{"compound": "Ag₃Cu₂(110)", "space_group": "P4mm", "system": "film thickness 6.1 Å", "method": "DFT (LDA)", "remark": "doubtful", "density of states within about 0.2 eV of the Fermi level [states/eV per atom]": 0.266}